Formula, System, Method, Remark, Result
"TaF₅/α-quartz SiO₂(0001), geminal silanol density 9.7 nm⁻²", molecularly adsorbed at 0.70 per nm², rev-vdW-DF2//r2SCAN+rVV10, "the same calculation in r2SCAN+rVV10 missed its lab check; counts from the monomer, though the vapour can be largely dimers", "E_slab+ads − E_slab − E_ads,free -1.01 eV"
MoOCl₄ on Mo(110) with 14.3 preadsorbed Zn atoms per nm², periodic surface cell of 1.12 square nanometres, r2SCAN+rVV10//rev-vdW-DF2, the same calculation in rev-vdW-DF2 missed its lab check on clean surfaces, chemisorption or physisorption energy (negative if bound) -3.18 eV
"atomic N adsorbed on Ir(111), with a quarter layer of O in fcc hollows (2×2)", areal density of adsorbates: 0.98 nm⁻², rev-vdW-DF2, not checked against measurements, "E_slab+ads − E_slab − E_ads,free -4.98 eV; E_ad referenced to 0.5 N₂ 0.18 eV"
atomic H adsorbed on β-Si3N4(10-10) with 4.5 NH2 and 4.5 NH per nm², coverage 0.76 per nm², r2SCAN+rVV10, not checked against measurements; a self-trapped state could be lower, "E_slab+ads − E_slab − E_ads,free -0.57 eV; E_ad referenced to 0.5 H₂ 1.76 eV"
"aniline adsorbed on hydroxylated monoclinic HfO2(-111), with 2.3 terminal OH, 2.3 bridging OH and 2.3 H2O per nm²", "coverage 0.76 per nm², intact", HSE06-D3//r2SCAN+rVV10, not checked against measurements, "E_slab+ads − E_slab − E_ads,free -1.39 eV"
SiH₂Cl₂ on the fluorinated rutile SnO₂(110) surface carrying 4.7 terminal and 4.7 bridging F atoms per nm², molecularly adsorbed at 0.78 per nm², HSE06-D3//r2SCAN+rVV10, "not checked against measurements; depends on the slab's thickness; at best metastable, as a reacted form is lower in r2SCAN+rVV10", "E_slab+ads − E_slab − E_ads,free -0.42 eV"
"CF4 adsorbed on hydroxylated α-Al2O3(0001), with 15.3 bridging OH per nm²", "coverage 0.73 per nm², intact", rev-vdW-DF2//r2SCAN+rVV10, not checked against measurements, "E_slab+ads − E_slab − E_ads,free -0.20 eV"
HF on the fully Si–CH₃ terminated Si(111) surface, molecularly adsorbed at 0.87 per nm², RPA+rSE@PBEsol//r2SCAN+rVV10, not checked against measurements, "E_slab+ads − E_slab − E_ads,free -0.12 eV"
PhSH adsorbed on bare Cu(111), molecularly adsorbed at 1.14 per nm², rev-vdW-DF2, the same calculation in r2SCAN+rVV10 missed its lab check, "E_slab+ads − E_slab − E_ads,free -0.92 eV"
MoO₂Cl₂ adsorbed on bare Ti-terminated TiN(111), molecularly adsorbed at 1.08 per nm², rev-vdW-DF2, "the same calculation in r2SCAN+rVV10 missed its lab check; partly dissociated, with a bond stretched by over 18%; at best metastable, as a reacted form is lower in r2SCAN+rVV10", "E_slab+ads − E_slab − E_ads,free -7.74 eV"
EtCOOH adsorbed on bare anatase TiO2(101), "coverage 0.86 per nm², intact", r2SCAN+rVV10, -, "E_slab+ads − E_slab − E_ads,free -1.46 eV"
N₂O on 4H-polytype SiC(0001) whose top Si atoms each carry one OH, molecularly adsorbed at 1.02 per nm², HSE06-D3//r2SCAN+rVV10, not checked against measurements; an idealized termination, "E_slab+ads − E_slab − E_ads,free -0.20 eV"
"BF₃ on p(2×2)-O/Ru(0001), 0.25 ML O in hcp hollows", molecularly adsorbed at 0.99 per nm², r2SCAN+rVV10, not checked against measurements, "E_slab+ads − E_slab − E_ads,free -0.76 eV"
"dicobalt hexacarbonyl tert-butylacetylene adsorbed on hydroxylated bixbyite Y2O3(111), with 3.1 bridging OH per nm²", molecularly adsorbed at 0.52 per nm², HSE06-D3//r2SCAN+rVV10, not checked against measurements, "E_slab+ads − E_slab − E_ads,free -2.04 eV"
"SiH₂Cl₂ on hydroxyl-covered wurtzite ZnO(0001), bridging OH density 5.6 nm⁻²", molecularly adsorbed at 0.92 per nm², r2SCAN+rVV10, "not checked against measurements; the slab has an unscreened polarization field; at best metastable, as a reacted form is lower in r2SCAN+rVV10; a bond of the surface opens", "E_slab+ads − E_slab − E_ads,free -1.72 eV"
NH₃ on clean β-Mo₂N(001), molecularly adsorbed at 0.69 per nm², r2SCAN+rVV10, "this method missed its lab check; the surface is metastable, as it has a lower form", "E_slab+ads − E_slab − E_ads,free -1.30 eV"
SiBrI3 adsorbed on Si-terminated C54-TiSi2(111), -, rev-vdW-DF2, this method missed its lab check, "chemisorption or physisorption energy (negative if bound) -0.76 eV; ΔE_form (ref. HBr(g), SiH₄(g), HI(g), H₂(g)) -3.50 eV"